Simulation summary

GaCo2 (No. 63), double counting: fixed, bands: pbesol, kelvin: 600
functional: PBEsol+DMFT at 600 K with a fixed double counting
percentage of magnetic-ion-derived states at the poorer edge of the DMFT gap Eg, reported as 0 if Eg is zero or set by a wide band: 0.00 %
mean persistent Co moment (DMFT): 0.72 Bohr magnetons